Computed values

Crystal & Space group & System & Method & Defect formation energy [eV] \\
\hline
Al1 La1 Pd4 & Cmmm & neutral La self-interstitial (La$_{i}$), 36-atom simulation cell, with respect to the elemental phases & GGA-PBEsol & 1.9 \\